Crystal, Case, Method, Remark, Initial-state O 1s binding-energy shift (relative to its element's mean in the defect-free film) [eV], Initial-state O 1s binding-energy shift (relative to the same atom without the defect) [eV]
amorphous In-Ga-Zn oxide (In:Ga:Zn = 1:2:1), "O atom (bonded to 3 In and 1 Zn; 3.49 Å from the defect) at interstitial H (charge -1; as a hydroxyl; nearest metals Ga at 2.5 Å, In at 2.7 Å, In at 3.0 Å, Ga at 3.1 Å and Zn at 3.1 Å)", r²SCAN, "not checked against measurements; a learned potential made the glass; it may ionize in a larger cell; metals trap two of the electrons, and in HSE06 such forms are almost never as stable as charge +1; without the cell's charged background, about 0.2 eV higher per unit of positive charge; with the core hole its sign may differ", 0.23, -0.06
amorphous In-Zn-O with In:Zn = 1:2, "O atom (bonded to 3 In and 1 Zn; 2.82 Å from the defect) at interstitial H (charge +1; as a hydroxyl; nearest metals Zn at 2.3 Å, Zn at 2.4 Å, In at 2.5 Å, Zn at 2.5 Å and Zn at 2.6 Å)", r²SCAN, "not checked against measurements; a learned potential made the glass; without the cell's charged background, about 0.2 eV higher per unit of positive charge; with the core hole its sign may differ", 0.05, 0.00
amorphous In-Ga-O with In:Ga = 2:1, "O atom (bonded to 1 In and 2 Ga; 2.75 Å from the defect) at an O vacancy (charge 0; the missing O was bonded to 1 In and 2 Ga; nearest metals In at 1.5 Å, Ga at 1.9 Å, In at 3.2 Å, Ga at 3.2 Å and Ga at 3.4 Å)", r²SCAN, not checked against measurements; a learned potential made the glass; includes a lasting rearrangement of the glass; with the core hole its sign may differ, -0.42, 0.23
amorphous Ga-Zn-O with Ga:Zn = 1:2, "O atom (bonded to 2 Ga and 1 Zn; 2.81 Å from the defect) at interstitial H (charge -1; as H on metal; nearest metals Ga at 1.6 Å, Ga at 2.4 Å, Zn at 3.0 Å, Zn at 3.2 Å and Zn at 3.3 Å)", r²SCAN, "not checked against measurements; a learned potential made the glass; usually not the lowest form at this charge; includes a lasting rearrangement of the glass; without the cell's charged background, about 0.2 eV higher per unit of positive charge; with the core hole its sign may differ", -0.03, 0.08
amorphous In-Ga-Zn oxide (In:Ga:Zn = 2:3:1), "O atom (neighbours Ga at 1.86 Å (which has 4 O), Ga at 1.93 Å (5 O), In at 2.24 Å (6 O); 2.55 Å from the defect) at interstitial H (charge -1; as H on metal; nearest metals Ga at 1.7 Å, Zn at 1.7 Å, Ga at 2.5 Å, In at 3.5 Å and In at 3.6 Å)", r²SCAN, "not checked against measurements; a learned potential made the glass; usually not the lowest form at this charge; includes a lasting rearrangement of the glass; without the cell's charged background, about 0.2 eV higher per unit of positive charge; with the core hole its sign may differ", -0.22, -0.78
amorphous In-Zn oxide (In:Zn = 2:1), "O atom (bonded to 3 In and 1 Zn; 3.66 Å from the defect) at interstitial H (charge +1; as a hydroxyl; nearest metals In at 2.6 Å, In at 2.7 Å, In at 2.7 Å, Zn at 2.8 Å and In at 2.9 Å)", r²SCAN, "not checked against measurements; a learned potential made the glass; includes a lasting rearrangement of the glass; without the cell's charged background, about 0.2 eV higher per unit of positive charge; with the core hole its sign may differ", 0.69, 0.08
amorphous Ga-Zn-O with Ga:Zn = 5:1, "O atom (bonded to 2 Ga and 1 Zn; 2.79 Å from the defect) at an O vacancy holding one H (charge +1; as H on metal; the missing O was bonded to 3 Ga; nearest metals Ga at 1.6 Å, Ga at 1.9 Å, Ga at 3.0 Å, Ga at 3.2 Å and Ga at 3.6 Å)", r²SCAN, "not checked against measurements; a learned potential made the glass; includes a lasting rearrangement of the glass; without the cell's charged background, about 0.2 eV higher per unit of positive charge; with the core hole its sign may differ", -0.07, 0.33
amorphous Ga-Zn-O with Ga:Zn = 2:1, "O atom (bonded to 2 Ga and 1 Zn; 3.39 Å from the defect) at an O vacancy holding one H (charge -1; as H on metal; the missing O was bonded to 3 Ga; nearest metals Ga at 1.2 Å, Ga at 1.8 Å, Ga at 2.8 Å, Ga at 2.9 Å and Zn at 3.5 Å)", r²SCAN, "not checked against measurements; a learned potential made the glass; metals trap two of the electrons; without the cell's charged background, about 0.2 eV higher per unit of positive charge; with the core hole its sign may differ", 0.12, 0.08
a-InGaZnO (In:Ga:Zn = 4:1:1), "O atom (bonded to 2 In and 2 Ga; 2.88 Å from the defect) at interstitial H (charge +1; as a hydroxyl; nearest metals In at 2.5 Å, In at 2.6 Å, In at 2.6 Å, In at 2.7 Å and Ga at 2.8 Å)", r²SCAN, "not checked against measurements; a learned potential made the glass; without the cell's charged background, about 0.2 eV higher per unit of positive charge; with the core hole its sign may differ", 0.39, -0.01
amorphous In-Ga-O with In:Ga = 1:2, "O atom (bonded to 3 Ga; 3.00 Å from the defect) at an O vacancy holding two H (charge 0; as two H on metals; the missing O was bonded to 3 Ga; nearest metals Ga at 1.9 Å, Ga at 2.3 Å, Ga at 2.7 Å, Ga at 3.0 Å and Ga at 3.3 Å)", r²SCAN, not checked against measurements; a learned potential made the glass; includes a lasting rearrangement of the glass; with the core hole its sign may differ, 0.09, 0.36
amorphous In-Ga-Zn oxide (In:Ga:Zn = 1:1:2), "O atom (bonded to 2 Ga and 1 Zn; 2.64 Å from the defect) at interstitial H (charge -1; as a hydroxyl; nearest metals Zn at 2.4 Å, Zn at 2.5 Å, Zn at 2.5 Å, Ga at 2.5 Å and Zn at 2.9 Å)", r²SCAN, "not checked against measurements; a learned potential made the glass; it may ionize in a larger cell; metals trap two of the electrons, and in HSE06 such forms are almost never as stable as charge +1; without the cell's charged background, about 0.2 eV higher per unit of positive charge; with the core hole its sign may differ", 0.04, 0.00
glassy InGaZnO4, "O atom (bonded to 1 In, 1 Ga and 1 Zn; 3.39 Å from the defect) at an O vacancy with one H 3.4 Å away (charge -1; as H on metal; the missing O was bonded to 3 In and 1 Ga; the metals nearest to the vacant site are Ga at 1.5 Å, Zn at 1.9 Å, Ga at 2.2 Å, Zn at 3.2 Å and Ga at 3.3 Å)", r²SCAN, "not checked against measurements; a learned potential made the glass; metals trap two of the electrons, and in HSE06 such forms are almost never as stable as charge +1; without the cell's charged background, about 0.2 eV higher per unit of positive charge; with the core hole its sign may differ", -0.23, -0.09
glassy In2O3, "O atom (neighbours In at 2.06 Å (which has 4 O), In at 2.09 Å (5 O), In at 2.10 Å (6 O); 2.94 Å from the defect) at an O vacancy with one H 2.6 Å away (charge -1; as H on metal; the missing O was bonded to 4 In; the metals nearest to the vacant site are In at 1.8 Å, In at 2.1 Å, In at 2.3 Å, In at 3.0 Å and In at 3.9 Å)", r²SCAN, "not checked against measurements; a learned potential made the glass; it may ionize in a larger cell; metals trap two of the electrons, and in HSE06 such forms are almost never as stable as charge +1; without the cell's charged background, about 0.2 eV higher per unit of positive charge; with the core hole its sign may differ", -0.05, 0.44
a-InGaZnO (In:Ga:Zn = 2:1:3), "O atom (bonded to 4 Zn; 3.25 Å from the defect) at an O vacancy (charge 0; the missing O was bonded to 1 Ga and 3 Zn; nearest metals Ga at 1.6 Å, Zn at 1.7 Å, Zn at 1.9 Å, Zn at 2.4 Å and Zn at 3.4 Å)", r²SCAN, not checked against measurements; a learned potential made the glass; with the core hole its sign may differ, -0.01, -0.11
a-InGaZnO (In:Ga:Zn = 1:4:1), "O atom (bonded to 3 Ga; 3.95 Å from the defect) at interstitial H (charge +1; as a hydroxyl; nearest metals Zn at 2.4 Å, Ga at 2.6 Å, In at 2.7 Å, Ga at 2.9 Å and Ga at 3.3 Å)", r²SCAN, "not checked against measurements; a learned potential made the glass; without the cell's charged background, about 0.2 eV higher per unit of positive charge; with the core hole its sign may differ", 0.67, 0.04
a-InGaZnO (In:Ga:Zn = 3:1:1), "O atom (bonded to 2 In and 1 Zn; 2.84 Å from the defect) at interstitial H (charge -1; as a hydroxyl; nearest metals Zn at 2.5 Å, Ga at 2.7 Å, In at 2.7 Å, Zn at 2.7 Å and In at 2.9 Å)", r²SCAN, "not checked against measurements; a learned potential made the glass; it may ionize in a larger cell; metals trap two of the electrons, and in HSE06 such forms are almost never as stable as charge +1; without the cell's charged background, about 0.2 eV higher per unit of positive charge; with the core hole its sign may differ", -0.93, -0.16
a-InGaZnO (In:Ga:Zn = 1:3:2), "O atom (bonded to 2 Ga and 1 Zn; 2.91 Å from the defect) at an O vacancy holding two H (charge 0; as two H on metals; the missing O was bonded to 1 Ga and 3 Zn; nearest metals Zn at 1.7 Å, Zn at 2.0 Å, Ga at 2.3 Å, Zn at 2.9 Å and Ga at 3.2 Å)", r²SCAN, not checked against measurements; a learned potential made the glass; with the core hole its sign may differ, 0.32, 0.10
a-InGaZnO (In:Ga:Zn = 3:2:1), "O atom (bonded to 2 Ga and 1 Zn; 3.20 Å from the defect) at interstitial H (charge -1; as a hydroxyl; nearest metals Ga at 2.3 Å, Ga at 2.6 Å, Zn at 2.6 Å, Ga at 2.7 Å and In at 2.9 Å)", r²SCAN, "not checked against measurements; a learned potential made the glass; it may ionize in a larger cell; metals trap two of the electrons, and in HSE06 such forms are almost never as stable as charge +1; without the cell's charged background, about 0.2 eV higher per unit of positive charge; with the core hole its sign may differ", 0.56, 0.10
a-InGaZnO (In:Ga:Zn = 5:1:3), "O atom (bonded to 2 In and 2 Zn; to 2 In and 1 Zn without the defect; 2.51 Å from the defect) at an O vacancy holding two H (charge 0; as two H on metals; the missing O was bonded to 2 In and 2 Zn; nearest metals In at 2.1 Å, Zn at 2.3 Å, In at 2.4 Å, Zn at 2.6 Å and Zn at 3.7 Å)", r²SCAN, not checked against measurements; a learned potential made the glass; with the core hole its sign may differ, -0.15, -0.12
amorphous Ga-Zn-O with Ga:Zn = 1:1, "O atom (bonded to 1 Ga and 2 Zn; to 1 Ga and 3 Zn without the defect; 2.62 Å from the defect) at an O vacancy (charge +2; the missing O was bonded to 4 Zn; nearest metals Zn at 2.3 Å, Zn at 2.5 Å, Zn at 2.7 Å, Zn at 2.7 Å and Ga at 3.3 Å)", r²SCAN, "not checked against measurements; a learned potential made the glass; without the cell's charged background, about 0.2 eV higher per unit of positive charge; with the core hole its sign may differ", 0.09, -0.08
amorphous In-Zn-O with In:Zn = 5:1, "O atom (bonded to 2 In and 1 Zn; to 2 In and 2 Zn without the defect; 3.21 Å from the defect) at an O vacancy holding two H (charge +2; as one H on metal and a hydroxyl; the missing O was bonded to 2 In and 1 Zn; nearest metals Zn at 1.8 Å, In at 2.2 Å, In at 2.5 Å, In at 3.4 Å and In at 3.4 Å)", r²SCAN, "not checked against measurements; a learned potential made the glass; without the cell's charged background, about 0.2 eV higher per unit of positive charge; with the core hole its sign may differ", 0.13, 0.45
amorphous Ga-Zn-O with Ga:Zn = 1:5, "O atom (bonded to 4 Zn; 2.59 Å from the defect) at an O vacancy holding two H (charge 0; as two H on metals; the missing O was bonded to 4 Zn; nearest metals Zn at 1.6 Å, Zn at 2.1 Å, Zn at 2.1 Å, Zn at 2.7 Å and Zn at 3.5 Å)", r²SCAN, not checked against measurements; a learned potential made the glass; includes a lasting rearrangement of the glass; with the core hole its sign may differ, 0.06, -0.07
amorphous In-Ga-O with In:Ga = 1:5, "O atom (bonded to 1 In and 2 Ga; 3.15 Å from the defect) at an O vacancy holding one H (charge +1; as H on metal; the missing O was bonded to 3 Ga; nearest metals Ga at 1.8 Å, Ga at 1.9 Å, Ga at 2.2 Å, Ga at 3.6 Å and Ga at 3.8 Å)", r²SCAN, "not checked against measurements; a learned potential made the glass; without the cell's charged background, about 0.2 eV higher per unit of positive charge; with the core hole its sign may differ", -0.01, -0.03
amorphous In-Zn-O with In:Zn = 1:5, "O atom (bonded to 4 Zn; 3.73 Å from the defect) at interstitial H (charge -1; as a hydroxyl; nearest metals Zn at 2.5 Å, Zn at 2.5 Å, Zn at 2.5 Å, Zn at 2.6 Å and Zn at 3.1 Å)", r²SCAN, "not checked against measurements; a learned potential made the glass; it may ionize in a larger cell; metals trap two of the electrons, and in HSE06 such forms are almost never as stable as charge +1; without the cell's charged background, about 0.2 eV higher per unit of positive charge; with the core hole its sign may differ", 0.03, -0.19
amorphous In-Zn-O with In:Zn = 1:3, "O atom (bonded to 1 In and 3 Zn; 3.69 Å from the defect) at an O vacancy holding one H (charge +1; as H on metal; the missing O was bonded to 4 Zn; nearest metals Zn at 1.9 Å, Zn at 2.0 Å, Zn at 2.0 Å, Zn at 3.0 Å and Zn at 3.5 Å)", r²SCAN, "not checked against measurements; a learned potential made the glass; without the cell's charged background, about 0.2 eV higher per unit of positive charge; with the core hole its sign may differ", 0.24, 0.04
a-InGaZnO (In:Ga:Zn = 2:1:1), "O atom (of a hydroxyl; neighbours Zn at 2.04 Å (which has 4 O), In at 2.19 Å (5 O), In at 2.48 Å (6 O); H at 0.981 Å; 0.98 Å from the defect) at interstitial H (charge -1; as a hydroxyl; nearest metals Zn at 2.6 Å, In at 2.7 Å, In at 3.0 Å, In at 3.1 Å and In at 3.1 Å)", r²SCAN, "not checked against measurements; a learned potential made the glass; metals trap two of the electrons, and in HSE06 such forms are almost never as stable as charge +1; includes a lasting rearrangement of the glass; without the cell's charged background, about 0.2 eV higher per unit of positive charge; with the core hole its sign may differ", 0.85, 0.97
glassy Ga2O3, "O atom (bonded to 3 Ga; 2.75 Å from the defect) at an O vacancy with one H 3.0 Å away (charge -1; as H on metal; the missing O was bonded to 3 Ga; the metals nearest to the vacant site are Ga at 1.5 Å, Ga at 1.8 Å, Ga at 2.3 Å, Ga at 3.2 Å and Ga at 3.5 Å)", r²SCAN, "not checked against measurements; a learned potential made the glass; metals trap two of the electrons; without the cell's charged background, about 0.2 eV higher per unit of positive charge; with the core hole its sign may differ", 0.34, 0.57
amorphous In-Ga-O with In:Ga = 1:1, "O atom (neighbours Ga at 1.92 Å (which has 6 O), In at 2.03 Å (4 O), In at 2.20 Å (6 O); 3.03 Å from the defect) at an O vacancy (charge 0; the missing O was bonded to 1 In and 2 Ga; nearest metals In at 1.3 Å, Ga at 1.6 Å, In at 3.5 Å, Ga at 3.5 Å and Ga at 3.5 Å)", r²SCAN, not checked against measurements; a learned potential made the glass; includes a lasting rearrangement of the glass; with the core hole its sign may differ, -0.39, -0.41